| crystal | case | theory | remark | log10 of an upper bound on the rate constant in s⁻¹ (300 °C, in 100 Pa of N2) |
|---|---|---|---|---|
| gas-phase reaction Al(C2H5)2Cp → Al(C2H5)2 + Cp | - | a collision-limit estimate on r²SCAN-D4//PBE0-D3(BJ) with Lindemann falloff | not checked against measurements | -9.2 |
| gas-phase reaction Al(CH3)ClF → Al(CH3)Cl + F | - | a collision-limit estimate on PBE0-D3(BJ) with Lindemann falloff | not checked against measurements | -40.4 |
| gas-phase reaction cyclo[CHCHCHCHCHCHCHCH] → cyclo[CCHCHCHCHCHCHCH] + H | - | a collision-limit estimate on PBE0-D3(BJ) with Lindemann falloff | not checked against measurements | -17.2 |
| the gas-phase reaction Al(N(CH3)2)2(MeCp) → Al(N(CH3)2)(CH3N)(MeCp) + CH3 | - | a collision-limit estimate on r²SCAN-D4//PBE0-D3(BJ) with Lindemann falloff | not checked against measurements | -8.5 |
| gas-phase reaction RhH(CO)4 → Rh(CO)4 + H | - | a collision-limit estimate on PBE0-D3(BJ) with Lindemann falloff | not checked against measurements | -7.9 |
| gas-phase reaction Al(N(CH3)2)2(acac) → Al(N(CH3)2)2 + acac | acac: acetylacetonate | a collision-limit estimate on r²SCAN-D4//PBE0-D3(BJ) with Lindemann falloff | not checked against measurements | -28.5 |
| gas-phase reaction AlI3 → AlI2 + I | - | a collision-limit estimate on PBE0-D3(BJ) with Lindemann falloff | not checked against measurements | -15.2 |
| gas-phase reaction WO2I → WO2 + I | - | a collision-limit estimate on r²SCAN-D4//PBE0-D3(BJ) with Lindemann falloff | not checked against measurements | -18.0 |
| gas-phase reaction WO2Cl → WOCl + O | - | a collision-limit estimate on CCSD(T)//PBE0-D3(BJ) with Lindemann falloff | not checked against measurements | -47.8 |
| the gas-phase reaction Al(C2H5)2(acac) → Al(C2H5)(acac) + C2H5 | acac: acetylacetonate | a collision-limit estimate on PBE0-D3(BJ) with Lindemann falloff | not checked against measurements | -6.7 |
| gas-phase reaction Ru(C6H6)(tmm) → Ru(tmm) + C6H6 | tmm: trimethylenemethane | a collision-limit estimate on ωB97M(2)//PBE0-D3(BJ) with Lindemann falloff | not checked against measurements; far from the other functionals | -12.2 |
| gas-phase reaction Al(iPr-amd)(C2H5)2 → Al(iPr-amd)(C2H5) + C2H5 | iPr-amd: N,N'-diisopropylacetamidinate | a collision-limit estimate on r²SCAN-D4//PBE0-D3(BJ) with Lindemann falloff | not checked against measurements | -7.6 |
| gas-phase reaction Ru(tmm)(CO)3 → Ru(tmm)(CO)2 + CO | tmm: trimethylenemethane | a collision-limit estimate on CCSD(T)//PBE0-D3(BJ) with Lindemann falloff | not checked against measurements | 2.0 |
| the gas-phase reaction SiI3OCH(CH3)2 → SiI2OCH(CH3)2 + I | - | a collision-limit estimate on r²SCAN-D4//PBE0-D3(BJ) with Lindemann falloff | not checked against measurements | -7.5 |
| gas-phase reaction AlH2(EtCp) → AlH + cyclo[C(CH2CH3)CHCH2CHCH] | - | transition-state theory on r²SCAN-D4//PBE0-D3(BJ) with Lindemann falloff | the same calculation in ωB97M-V missed its lab check on main-group rates; the saddle lies below the separated products; a bond opens before this saddle, over an unknown barrier | -4.7 |
| gas-phase reaction Rh(cod)Cp → Rh(cyclo[CH2CH2CHCHCH2CHCHCH])Cp + H | cod: 1,5-cyclooctadiene | a collision-limit estimate on ωB97M-V//PBE0-D3(BJ) with Lindemann falloff | not checked against measurements | -16.8 |
| the gas-phase reaction CH3CCC(CH3)O → CH3CCCO + CH3 | - | a collision-limit estimate on ωB97M-V//PBE0-D3(BJ) with Lindemann falloff | not checked against measurements | -14.2 |
| the gas-phase reaction CH3NCH2 → CH2N + CH3 | - | a collision-limit estimate on PBE0-D3(BJ) with Lindemann falloff | not checked against measurements | -10.9 |
| gas-phase reaction WO2I2 → WO2I + I | - | a collision-limit estimate on CCSD(T)//PBE0-D3(BJ) with Lindemann falloff | not checked against measurements | -12.8 |
| gas-phase reaction CH3CHCH2 → CH2CHCH2 + H | - | a collision-limit estimate on CCSD(T)//PBE0-D3(BJ) with Lindemann falloff | not checked against measurements; the program warned about an electronic state | -17.1 |
| the gas-phase reaction Al(CH3CH(CH2)CH3)2(acac) → Al(CH3CH(CH2)CH3)(acac) + CH3CH(CH2)CH3 | acac: acetylacetonate | a collision-limit estimate on r²SCAN-D4//PBE0-D3(BJ) with Lindemann falloff | not checked against measurements | -5.1 |
| gas-phase reaction Ti(CH3)2Cp2 → Ti(CH3)Cp2 + CH3 | - | a collision-limit estimate on r²SCAN-D4//PBE0-D3(BJ) with Lindemann falloff | not checked against measurements | 3.7 |
| gas-phase reaction AlHF2 → AlHF + F | - | a collision-limit estimate on PBE0-D3(BJ) with Lindemann falloff | not checked against measurements | -43.8 |
| gas-phase reaction Al(EtCp)I2 → Al(EtCp)I + I | - | a collision-limit estimate on CCSD(T)//PBE0-D3(BJ) with Lindemann falloff | not checked against measurements | -11.7 |